Computed values

Within rev-vdW-DF2, Mo(CH3NCH2)(N(CH3)2) adsorbed on Mo(111) is found to have a shortest bond from adsorbate Mo to surface Mo of 2.51 Å, a shortest bond from adsorbate C to surface Mo of 2.43 Å, a shortest bond from adsorbate H to surface Mo of 2.05 Å, a shortest bond from adsorbate N to surface Mo of 2.15 Å, a Mo-C bond length within the adsorbate of 2.25 Å and a C-H bond length within the adsorbate of 1.17 Å.
MoO(HCl)(NH$_{2}$) on Mo/N-terminated β-Mo$_{2}$N(001) was studied in rev-vdW-DF2 (remark: some starts fell apart, so it may be short-lived), where its shortest bond from adsorbate Mo to surface Mo equals 2.71 Å, its shortest bond from adsorbate N to surface Mo equals 2.17 Å, its shortest bond from adsorbate O to surface Mo equals 2.04 Å, its Mo-Cl bond length within the adsorbate equals 2.48 Å, its Cl-H bond length within the adsorbate equals 1.34 Å and its Mo-N bond length within the adsorbate equals 2.11 Å.